Simulation summary

DFT (r2SCAN) run on chromium uranium titanium oxide CrUTiO6 in P312, No. 149 finished: site magnetic moment (max.) = 2.32 μ_B, μ_0M_s = 0.45 T, lowest energy among non-FM spin configurations, referenced to FM = 13 meV per magnetic atom
DFT (r2SCAN) run on magnesium tungsten oxide MgW3O8 in P-1, No. 2 finished: mass density = 8.86 g/cm3, decomposition energy (negative if stable) = 51 meV atom⁻¹, cohesive energy of the solid = 6.36 eV/atom, DOS(EF) = 0.19 per eV per atom
phonons alone in r2SCAN, at 300 K run on Ni2InGa intermetallic in P-6m2, No. 187, spin-orbit: if heavy finished: phonon contribution to the electrical resistivity at 300 K at the r2SCAN level, with any spin-orbit coupling (SOC) correction included = 8.79 μΩ-cm, electron MFP at 300 K (r²SCAN, incl. SOC correction if any) = 17.9 nm
hybrid DFT (HSE06) run on ScInO3 in R-3 finished: phonon thermal conductivity along a at 300 K from the BTE with HSE06 force constants = 11.08 W/m-K, lattice thermal conductivity along the b axis at 300 K from the Boltzmann transport equation with HSE06 = 11.08 W/m-K, lattice thermal conductivity along the c axis at 300 K (BTE, HSE06) = 10.74 W/m-K, phonon mean free path at 50% cumulative lattice thermal conductivity at 300 K (BTE, HSE06) = 91.9 nm, mean lattice contribution to the thermal conductivity at 300 K with all elements monoisotopic (Boltzmann equation, HSE06) = 10.97 W/m-K, relative contribution of four-phonon processes to the scattering of heat-carrying modes at 300 K, from the Boltzmann transport equation with HSE06 = 3.7 %
DFT (r2SCAN) run on ScCaB3O7 in P2_1, No. 4 finished: compression modulus = 207 GPa
DFT (r2SCAN) run on Sc2GeSe4 in R-3m, No. 166 finished: volume per atom = 24 Å3/atom
DFT (r2SCAN) run on ZnMgSrTeO6 in P-3, No. 147 finished: mass density = 4.83 g/cm3, decomposition energy (negative if stable) = 49 meV atom⁻¹, cohesive energy of the solid = 4.54 eV/atom
Boltzmann equation in r2SCAN+rVV10 run on rhenium fluoride ReF4 in I4/mmm, No. 139, temperature: 300 finished: mean fractional phonon linewidth at T = 300 K from r²SCAN Boltzmann transport calculations = 2.46 %, proportion of κL due to wave-like phonon tunnelling at 300 K (Boltzmann equation, r2SCAN) = 4.35 %
DFT (r2SCAN) run on HgZn3C4N8 in I-42m, No. 121 finished: mass density = 4.12 g/cm3, decomposition energy (negative if stable) = 134 meV atom⁻¹, cohesive energy of the solid = 4.57 eV/atom
r2SCAN+rVV10 run on NiWLi2Na4As4 in I222, No. 23 finished: shear modulus μ = 27 GPa, elastic modulus (E) = 68 GPa
DFT (r2SCAN) run on NiPt4S5 in P42/mmc finished: shear modulus μ = 31 GPa, elastic modulus (E) = 86 GPa
DFT (r2SCAN) run on V2MoN3 in P-62m finished: minimum over directions of the r2SCAN phonon-limited resistivity ρ at 300 K = 10.71 μΩ-cm, resistivity anisotropy ρ_max/ρ_min (r2SCAN) = 1.27, phonon contribution to the electrical resistivity at 77 K (Ziman formula) = 0.35 μΩ-cm, phonon-limited temperature coefficient of resistivity α (r2SCAN, 300 K) = 0.517 % per K, electron transport lifetime τtr at 300 K (Drude model, r2SCAN) = 22.0 fs, unscreened plasma frequency ωp from the r²SCAN functional = 4.22 eV
DFT (r2SCAN) run on lithium tantalum niobium oxide Li4TaNb3O12 in R3, No. 146 finished: shear modulus μ = 72 GPa, elastic modulus (E) = 181 GPa
r2SCAN+U run on strontium vanadium oxide Sr4V4O11 in Pm, No. 6 finished: compression modulus = 143 GPa
hybrid DFT (HSE06) run on CrVO4H2 in Pm, No. 6 finished: calculated minimum direct band gap = 3.21 eV
HSEsol run on AgSi2As3 in Cmc2_1, No. 36 finished: formation energy = 0.0 eV/atom